First-principles data

compound	space group	system	method	remark	result
Y4AuCu2Zn(10-10) slab	R-3m	5.7 Å film	BLYP	-	vacuum work function 2.13 eV
ScZrIrAg(110) slab	F-43m	7.0 Å film	DFT-r2SCAN	-	density of states N(E) averaged over approximately EF ± 0.2 eV 0.715 states/eV per atom
ZrVGe(001) slab	I4/mmm	14.4 Å film	DFT-HSE06	doubtful: it includes the strain energy of another functional's geometry	specific surface energy 1.81 J m⁻²
Pt3Ag5	P4/mmm	neutral vacancy on the platinum sublattice (V_Pt) (next to 4 Ag and 8 Pt), 32-atom cell	DFT-r2SCAN	-	mean outward NN displacement Δr around the defect -0.050 Å; maximum change in position of a host atom 0.086 Å
InGa3Al4N6P2	Cm	-	PET-OMAD-S (machine-learned potential)	-	B0 142 GPa
Mg6Pd2Zn	P-3m1	tin-for-magnesium substitution (Sn_Mg) (next to 3 Mg, 3 Pd and 1 Zn), 1 in 24	DFT-r2SCAN	-	substitution energy -0.06 eV
TaWMo2S8	Pm	neutral molybdenum antisite on the sulfur site (Mo_S) (site 5 of 8), 24-atom cell, from the pure elements	rVV10	-	defect formation energy 4.66 eV
TiCo3(0001) slab	P6_3/mmc	10.3 Å film	PBEsol+DMFT	-	largest long-lived d-shell local moment in the paramagnetic state 0.545 Bohr magnetons; max. d-shell μ_inst 1.623 Bohr magnetons; mass enhancement factor 1.796
W2Mo2GeSi7	P4mm	neutral tungsten antisite on the molybdenum site (W_Mo) (next to 1 Ge and 9 Si), 48-atom cell	DFT-PBEsol	-	density of states N(E) averaged over approximately EF ± 0.4 eV 0.146 states/eV per atom
LuSc3C2F4	Cm	-	DFT-PBEsol	-	computed bandgap energy 0.88 eV
TiAlN	I-4m2	-	PET-MAD-S 1.6 (machine-learned potential)	-	modulus of rigidity (Hill average) 62.84 GPa; Young's modulus (Voigt–Reuss–Hill average) 166.9 GPa; C11 231.2 GPa; C12 109.6 GPa; C13 138.5 GPa; C33 218.1 GPa
HfMoFe4	F-43m	zirconium-for-hafnium substitution (Zr_Hf), 1 in 4	DFT-HSE06	-	density of states N(E) averaged over approximately EF ± 0.4 eV 0.455 states/eV per atom; DOS spin polarization near EF 50.05 %; cell spin magnetic moment 40.9 Bohr magnetons; maximum site-projected spin moment 2.932 Bohr magnetons